First-principles data

Compound & Space group & System & Theory & Remark & Result \\
\hline
Al(Me-amd)Cl2 adsorbed on Al/Sc-terminated Al3Sc(111) & - & Me-amd: N,N'-dimethylacetamidinate & RPBE//rev-vdW-DF2 & the same calculation in rev-vdW-DF2 missed its lab check; a pose with a barely broken bond is lower; some starts fell apart, so it may be short-lived & adsorption energy (negative if bound) 0.05 eV; formation energy (against Al(s), CH4(g), NH3(g), HCl(g) and H2(g)) 2.06 eV \\
diamond (C) & - & Co hopping between interstitial positions, path: the lowest for long-range travel, charge +1 & DFT-r2SCAN & a rival form or path lies close; this method missed its lab check & migration volume (positive if pressure raises the barrier) 1.2 Å³; slope of the migration barrier with tensile biaxial strain in the (001) plane (minimum over orientations) -105 meV/%; slope of the migration barrier with tensile biaxial strain in the (001) plane (maximum over orientations) 34 meV/%; slope of the migration barrier with tensile strain under uniaxial stress along [110] (minimum over orientations) -132 meV/%; slope of the migration barrier with tensile strain under uniaxial stress along [110] (maximum over orientations) 165 meV/% \\
RuO$_{4}$* dissociation to RuO$_{3}$* + O* on CO/Ru(0001) with 7.9 CO species/nm² & - & supercell area of 1.02 nm² & harmonic transition-state theory on optB88-vdW//rev-vdW-DF2 & the same calculation in rev-vdW-DF2 missed its lab check on clean surfaces' barriers & log10 of the backward rate constant in s⁻¹ (300 °C, per site at unit coverages) 4.8; log10 of the reaction probability per collision from the gas (300 °C, if the layer doesn't block it) 0.0 \\
the reactant complex of the gas-phase addition MoO2Br2 + CH3OH → MoO(CH3O)(OH)Br2 & - & singlet & ωB97M-V//ωB97X-D3(BJ) & not checked against measurements & enthalpy at 298 K relative to the separated reactants -47.0 kJ/mol \\
amorphous SiO2 with 4.1 OH per nm² & - & reaction O-H* + BCl3 → O-BCl2* + HCl (first ligand exchange), 1.45 nm² cell & ωB97M-V//r2SCAN+rVV10 with a CCSD(T) cluster correction & r2SCAN+rVV10 missed its lab check on barriers; one patch of a glass that a learned potential made & activation barrier (from the adsorbed state) 0.41 eV; transition-state energy (relative to the separated reactants) -0.36 eV; reverse barrier (from an intermediate) 0.48 eV; overall barrier (largest rise from any state to a later one, desorption included) 0.41 eV \\
NbPd$_{2}$ & Immm & - & LAK & not checked against measurements & product ρλ of resistivity and mean free path (constant mean free path, along a) 6.18 ×10⁻¹⁶ Ω m²; product ρλ of resistivity and mean free path (constant mean free path, along b) 8.25 ×10⁻¹⁶ Ω m²; product ρλ of resistivity and mean free path (constant mean free path, along c) 15.1 ×10⁻¹⁶ Ω m²; product ρλ of resistivity and mean free path (constant mean free path, averaged over directions) 8.60 ×10⁻¹⁶ Ω m² \\
gaseous SnF3Cl⁺ & - & doublet, cation of: chlorotrifluorotin & ωB97X-D3(BJ) & - & Hirshfeld charge on the Sn atom 1.08 e; Hirshfeld charge on each F atom -0.18 e; Hirshfeld charge on the Cl atom 0.45 e; Hirshfeld spin population on the Sn atom 0.02; Hirshfeld spin population on each F atom 0.00; Hirshfeld spin population on the Cl atom 0.97 \\
amorphous InGaZnO4 & - & O atom (bonded to 1 In and 2 Ga; 3.04 Å from the defect) at interstitial H (charge -1; as H on metal; nearest metals Ga at 1.9 Å, In at 1.9 Å, Ga at 3.2 Å, Ga at 3.2 Å and Ga at 3.4 Å) & DFT-r2SCAN & not checked against measurements; a learned potential made the glass; usually not the lowest form at this charge; includes a lasting rearrangement of the glass; without the cell's charged background, about 0.2 eV higher per unit of positive charge; with the core hole its sign may differ & initial-state O 1s binding-energy shift (relative to its element's mean in the defect-free film) 0.16 eV; initial-state O 1s binding-energy shift (relative to the same atom without the defect) -0.04 eV \\
Cu on Ga's site in free-standing monolayer GaS & - & - & r2SCAN+rVV10 with spin–orbit coupling & such values missed their lab check & transition level above valence band (0/-1) 1.44 eV; transition level below conduction band (0/-1) 1.36 eV; transition level relative to the vacuum level (0/-1) -5.05 eV; transition level above valence band (-1/-2) 2.64 eV; transition level below conduction band (-1/-2) 0.16 eV; transition level relative to the vacuum level (-1/-2) -3.85 eV \\
isolated lithium adatom on an unsupported 2H-WSe$_{2}$ monolayer & - & - & rev-vdW-DF2 & depends on the cell's size; a carrier spreads over the cell; such values missed their lab check & transition level above valence band (+1/0) 1.18 eV; transition level below conduction band (+1/0) 0.42 eV; transition level relative to the vacuum level (+1/0) -4.14 eV; transition level above valence band (0/-1) 1.85 eV; transition level below conduction band (0/-1) -0.25 eV; transition level relative to the vacuum level (0/-1) -3.47 eV \\
Na/Ga co-substituted wurtzite ZnO with cation-site fractions of 4.17% Na and 4.17% Ga & - & σ = 0, monodomain, single SQS configuration, Zn$_{44}$Na$_{2}$Ga$_{2}$O$_{48}$ & r2SCAN+rVV10 & not checked against measurements & elastic constant C11 204 GPa; elastic constant C12 128 GPa; elastic constant C13 113 GPa; elastic constant C33 211 GPa; elastic constant C44 36 GPa \\
α-Al$_{2}$O$_{3}$ & R$\bar{3}$c & H$_{i}$-La$_{Al}$, charge +1, C1 symmetry, local vibrational mode: the 2nd highest of 2, a bend or wag of H across its bond to O & DFT-r2SCAN & - & share of the mode's kinetic energy (on the defect's H) 0.93; angle of the motion from the c axis (for the defect's H) 52 degrees \\
gas-phase oxidative addition MoCp(CO)(NO) + HCl → MoHCpCl(CO)(NO) & - & - & ωB97M-V//ωB97X-D3(BJ) (ωB97X-V for some structures) & this method missed its lab check on transition metals' reaction enthalpies & reaction enthalpy at 298 K -162.6 kJ/mol; Gibbs energy of reaction at 100 °C and 1 bar -107.0 kJ/mol; Gibbs energy of reaction at 200 °C and 1 bar -91.8 kJ/mol; Gibbs energy of reaction at 300 °C and 1 bar -76.6 kJ/mol; Gibbs energy of reaction at 400 °C and 1 bar -61.6 kJ/mol \\
SiO2 on Si(111) & - & O atom (bonded to 2 Si at 1.63 to 1.66 Å with an angle of 140°; 3.9 Å from the defect's centre; 0.8 Å into the amorphous SiO2 from the interface) at a Si dangling bond (backed by three Si, a centre of the Pb family) (charge 0; spin moment 1 μB; 0.9 Å into the Si from the interface) in a stack & PBEsol ΔSCF on HSE06 geometries & atoms' shifts narrowly missed their lab check; one small model of the interface; the mean of any spin-split line & core-level O 1s binding-energy shift (relative to the mean line inside the amorphous SiO2 without the defect) -1.07 eV \\
second transition state in the aqueous cleavage of the Si-O bond of Si(OSiH3)2F-OSiH3 (a cluster model of SiO2) by HF with H3PO4 & - & 3 further explicit waters, etchant at 1 mol/L, its parts already together, associative path; at this point: H transfer & B3LYP-D4/C-PCM & - & Si-O distance (bond to the leaving group) 1.838 Å; magnitude of the imaginary frequency 496 cm-1 \\
the gas-phase dissociative electron attachment e⁻ + MoO(acac) → MoO + acac⁻ & - & acac: acetylacetonato & B2GP-PLYP-D3(BJ)//ωB97X-D3(BJ) & not checked against measurements; a ground state's spin is unsure & thermochemical threshold energy at 0 K 2.53 eV \\
interstitial Pb in fluorinated silica glass (SiOF) containing 7% F & - & charge +1 e, most stable site in each amorphous cell, cell-averaged & DFT-r2SCAN & this method missed its lab check; the glass is a bond-switching model & distance from Pb to its nearest atom 2.65 Å \\
the Σ21 (541)[-111] symmetric tilt grain boundary in fcc Au & - & - & RPBE & the same calculation in r2SCAN missed its lab check; may depend on the cell's size & grain boundary energy 0.315 J/m² \\
tetragonal (P42/nmc) phase of ZrO$_{2}$ doped with Lu on 6.25% of cation sites, with 1.56% of the O sites vacant for charge compensation & - & 0% biaxial strain relative to the polar phase's (111) plane, lowest-energy orientation for this phase, one Zr$_{30}$Lu$_{2}$O$_{63}$ SQS cell & r2SCAN+rVV10 & - & density 6.306 g/cm³; effective polar phonon frequency 226 cm-1 \\
bare (0001) face of cobalt & - & MoCl5 adsorbed on a full inhibitor layer of bis(dimethylamino)dimethylsilane (bound by SiMe2(NMe2)2 → SiC6H17N2* + ½ H2; 0.7 per nm²), surface cell area 1.47 nm² & rev-vdW-DF2//r2SCAN+rVV10 & not checked against measurements; its electronic state is in doubt; the inhibitors move aside, over an unknown barrier & molecular adsorption energy (negative if bound) -4.12 eV \\
H/Si(001)-(2×1) (fully covered apart from the reacting sites) & - & band of the wag of BH2 bonded to two Si (one mode per cell) at the reacting site after the step B2H6(g) → BH3* + BH3(g) (at the two atoms of one dimer (bare Si and bare Si)), 2.4 nm² surface cell & DFT-PBEsol & the product may have lower forms & harmonic wavenumber 738 cm-1 \\
one W atom on free-standing pristine monolayer 1H-MoSe2 & - & where it lands, in a periodic sheet of 81 atoms & r2SCAN+rVV10 & - & highest filled level relative to the vacuum (on the atom's side) -4.73 eV; lowest empty level relative to the vacuum (on the atom's side) -4.10 eV \\
a-GaZnO (Ga:Zn = 1:2) & - & Ga atom (bonded to 4 O; to 5 O without the defect; 3.87 Å from the defect) at an O vacancy holding one H (charge -1; as H on metal; the missing O was bonded to 2 Ga and 1 Zn; nearest metals Ga at 1.6 Å, Ga at 1.7 Å, Zn at 2.1 Å, Zn at 2.6 Å and Zn at 3.5 Å) & DFT-r2SCAN & not checked against measurements; a learned potential made the glass; metals trap two of the electrons, and in HSE06 such forms are almost never as stable as charge +1; without the cell's charged background, about 0.2 eV higher per unit of positive charge; with the core hole its sign may differ & initial-state Ga 1s binding-energy shift (relative to its element's mean in the defect-free film) 0.12 eV; initial-state Ga 1s binding-energy shift (relative to the same atom without the defect) -0.03 eV \\
gas-phase ion-pair formation e⁻ + InMe(NEt2) → InMe⁻ + NEt2⁺ (rearranged) + e⁻ & - & - & PBE0-D3(BJ)//ωB97X-D3(BJ) & not checked against measurements & thermochemical threshold energy at 0 K 5.95 eV \\
β-Ga$_{2}$O$_{3}$ & C2/m & H$_{i}$-Mg$_{Ga}$, charge +1, spin 1/2, on the Ga site with 6 O at a mean 2.00 Å, about C1 symmetry, nucleus: Ga with 6 O at 1.93 to 2.11 Å, 2.11 Å from the atom with the most spin & DD-PBE0 on HSE06 geometries & the isotropic part lacks core polarization & isotropic ⁶⁹Ga hyperfine coupling a -37.7 MHz; axial ⁶⁹Ga hyperfine coupling b (A∥ = a + 2b) -0.34 MHz \\
CuS$_{4}$Zr$_{2}$ & Fd$\bar{3}$m & crystal structure from r2SCAN & DFT-r2SCAN & - & product ρλ of resistivity and mean free path (constant mean free path) 22.1 ×10⁻¹⁶ Ω m² \\
MoSi2 & I4/mmm & free-standing 1.06 nm diameter [100] nanowire, 21 atoms per repeat, as Mo7Si14 & RPBE on rescaled r2SCAN geometries & not checked against measurements & excess energy over the bulk crystal (0 K) 0.701 eV/atom; excess energy per nominal surface area (0 K) 2.18 J/m² \\
the reaction CH3CH(CH2)NCHCNC(CH2)CH3* → CH3C(CH2)NCCHN* + CH3CHCH2* on Ni-terminated δ-Ni2Si(100) (axes b < a < c) & - & - & harmonic transition-state theory on r2SCAN+rVV10//rev-vdW-DF2 & the same calculation in rev-vdW-DF2 missed its lab check on barriers & log10 of the forward rate constant in s⁻¹ (200 °C) 2.1; log10 of the forward rate constant in s⁻¹ (300 °C) 4.2; log10 of the forward rate constant in s⁻¹ (400 °C) 5.8; log10 of the backward rate constant in s⁻¹ (300 °C, per site at unit coverages) -1.2 \\
missing oxygen atom in amorphous In-Ga-Zn oxide with In, Ga and Zn in the atomic ratio 10:1:1 & - & site average, E$_{F}$ at the conduction-band edge, referenced to ½O$_{2}$ & HSE06 (relaxed in HSE06) & a learned potential made the glass; not checked against measurements & formation energy (charge +2) 2.25 eV \\
polar orthorhombic (Pca21) Hf$_{0.5}$Zr$_{0.5}$O$_{2}$ & - & (101) film, biaxial strain ε = -3%, one quasi-random cation arrangement in a Hf$_{16}$Zr$_{16}$O$_{64}$ cell & DFT-r2SCAN & not checked against measurements & mean static permittivity (at fixed strain) 22.3; static permittivity normal to the film (at fixed strain) 24.3; mean optical permittivity 4.89; static permittivity along the long axis a (at fixed strain) 19.9; static permittivity along b (at fixed strain) 22.1; static permittivity along the polar axis c (at fixed strain) 25.0 \\
Si cluster model Si(SiH$_{3}$)$_{2}$(OH)-H undergoing Si-H oxidation by aqueous HO$_{2}$⁻ & - & 1 M etchant, +3 explicit H2O, multi-step oxidation & LC-ωPBE-D3(BJ)/SMD//B3LYP-D4 & this method missed its lab check; the change with temperature is unreliable & log10 of the Eyring rate per bond in s⁻¹ (80 °C, 1 mol/L of etchant) 0.1 \\
β-ZrF$_{4}$ (100) facet & - & top Zr atom (originally bonded to 6 F) carrying 2 I (the surface has 2 F fewer), 1.54 nm² supercell & r2SCAN+rVV10 & - & Bader charge of the Zr atom 2.63 e; total Bader charge of the ligands -0.97 e; outward displacement of the Zr atom 0.00 Å; length of the Zr atom's shortest bond to the surface 2.08 Å; number of the Zr atom's remaining bonds to the surface 5 \\